{"formula": "Sr2Ba2P2O", "sg": "I4/mmm", "case": "at T = 300 K", "xc": "r²SCAN+rVV10", "κL along a in a single 100 nm grain [W m-1 K-1]": 1.5, "κL along b in a single 100 nm grain [W m-1 K-1]": 1.5, "c-axis lattice thermal conductivity of a single 100 nm grain [W m-1 K-1]": 1.2}
{"formula": "RuOF3", "sg": "P2_12_12_1", "case": "at T = 300 K", "xc": "r2SCAN", "κL along a in a single 100 nm grain [W m-1 K-1]": 2.3, "κL along b in a single 100 nm grain [W m-1 K-1]": 4.3, "c-axis lattice thermal conductivity of a single 100 nm grain [W m-1 K-1]": 2.5}
{"formula": "Al2CuAgTe4", "sg": "I-42m", "case": "at T = 300 K", "xc": "r²SCAN+rVV10", "κL along a in a single 100 nm grain [W m-1 K-1]": 2.5, "κL along b in a single 100 nm grain [W m-1 K-1]": 2.5, "c-axis lattice thermal conductivity of a single 100 nm grain [W m-1 K-1]": 1.5}
{"formula": "RhGaMgO4", "sg": "Imma", "case": "at T = 600 K", "xc": "r2SCAN", "κL along a in a single 100 nm grain [W m-1 K-1]": 12, "κL along b in a single 100 nm grain [W m-1 K-1]": 14, "c-axis lattice thermal conductivity of a single 100 nm grain [W m-1 K-1]": 9.2}
{"formula": "SbBO4", "sg": "I4_1/amd", "case": "at T = 600 K", "xc": "r2SCAN", "κL along a in a single 100 nm grain [W m-1 K-1]": 7.1, "κL along b in a single 100 nm grain [W m-1 K-1]": 7.1, "c-axis lattice thermal conductivity of a single 100 nm grain [W m-1 K-1]": 9.2}
{"formula": "ordered BeTe0.6Se0.4", "sg": "I-4m2", "case": "at T = 300 K", "xc": "r2SCAN", "κL along a in a single 100 nm grain [W m-1 K-1]": 18, "κL along b in a single 100 nm grain [W m-1 K-1]": 18, "c-axis lattice thermal conductivity of a single 100 nm grain [W m-1 K-1]": 7.9}
{"formula": "Al2TeSe2", "sg": "I4_1md", "case": "at T = 300 K", "xc": "r²SCAN+rVV10", "κL along a in a single 100 nm grain [W m-1 K-1]": 1.8, "κL along b in a single 100 nm grain [W m-1 K-1]": 1.8, "c-axis lattice thermal conductivity of a single 100 nm grain [W m-1 K-1]": 1.7}
{"formula": "GaBiSr2Se5", "sg": "Cmc2_1", "case": "at T = 600 K", "xc": "r²SCAN+rVV10", "κL along a in a single 100 nm grain [W m-1 K-1]": 1.1, "κL along b in a single 100 nm grain [W m-1 K-1]": 0.40, "c-axis lattice thermal conductivity of a single 100 nm grain [W m-1 K-1]": 0.49}
{"formula": "BiZnCa2N", "sg": "P4/mmm", "case": "at T = 600 K", "xc": "r2SCAN", "remark": "metallic, and in good metals electrons carry most of the heat; the lattice part leaves out scattering by electrons, so may be too high", "κL along a in a single 100 nm grain [W m-1 K-1]": 1.5, "κL along b in a single 100 nm grain [W m-1 K-1]": 1.5, "c-axis lattice thermal conductivity of a single 100 nm grain [W m-1 K-1]": 1.8}
{"formula": "BeNa2Se2", "sg": "Ibam", "case": "at T = 300 K", "xc": "r2SCAN", "κL along a in a single 100 nm grain [W m-1 K-1]": 1.3, "κL along b in a single 100 nm grain [W m-1 K-1]": 1.0, "c-axis lattice thermal conductivity of a single 100 nm grain [W m-1 K-1]": 2.1}
{"formula": "Zn2Ge2AsP3", "sg": "C2", "case": "at T = 300 K", "xc": "r2SCAN", "κL along a in a single 100 nm grain [W m-1 K-1]": 8.2, "κL along b in a single 100 nm grain [W m-1 K-1]": 8.4, "c-axis lattice thermal conductivity of a single 100 nm grain [W m-1 K-1]": 8.8}
{"formula": "SrAl2(PO4)2F2", "sg": "P212121", "case": "at 600 K", "xc": "r2SCAN", "κL along a in a single 100 nm grain [W m-1 K-1]": 2.7, "κL along b in a single 100 nm grain [W m-1 K-1]": 1.5, "c-axis lattice thermal conductivity of a single 100 nm grain [W m-1 K-1]": 1.5}
{"formula": "double perovskite MnNiTb2O6", "case": "at T = 600 K", "xc": "r²SCAN+U", "κL along a in a single 100 nm grain [W m-1 K-1]": 2.6, "κL along b in a single 100 nm grain [W m-1 K-1]": 2.6, "c-axis lattice thermal conductivity of a single 100 nm grain [W m-1 K-1]": 2.8}
{"formula": "TbFeO3", "sg": "Pnma", "case": "at 300 K", "xc": "r²SCAN+U", "κL along a in a single 100 nm grain [W m-1 K-1]": 3.6, "κL along b in a single 100 nm grain [W m-1 K-1]": 3.8, "c-axis lattice thermal conductivity of a single 100 nm grain [W m-1 K-1]": 3.7}
{"formula": "In3AgSb2Te2", "sg": "P-4m2", "case": "at T = 300 K", "xc": "r²SCAN+rVV10", "κL along a in a single 100 nm grain [W m-1 K-1]": 1.9, "κL along b in a single 100 nm grain [W m-1 K-1]": 1.9, "c-axis lattice thermal conductivity of a single 100 nm grain [W m-1 K-1]": 0.91}
{"formula": "Pd2AgS3", "sg": "P-3m1", "case": "at T = 600 K", "xc": "r2SCAN", "κL along a in a single 100 nm grain [W m-1 K-1]": 1.0, "κL along b in a single 100 nm grain [W m-1 K-1]": 1.0, "c-axis lattice thermal conductivity of a single 100 nm grain [W m-1 K-1]": 0.37}